DFT results

Q: What does r²SCAN give for SnPdU (10-10) [#194] (t_film = 17.0 Å)?
A: The work function Φ is 4.68 eV.

Task: estimate the MACE-MPA-0 (machine-learned potential) result for Mg6La3Zn3AsP8 [P31m] (close pair) (remark: doubtful: the cell, or its vacuum, may be too small for this result).
Answer: defect pairing energy (negative when pairing is favourable) 0.044 eV

Task: estimate the HSE06 result for the (10-10) surface of C14 TiCr2 [P63/mmc] (4.2 Å film).
Answer: work function Φ 3.90 eV

Q: What does HSE06 give for Cu2SiSeTe2 [#36]?
A: The computed direct band gap is 1.241 eV.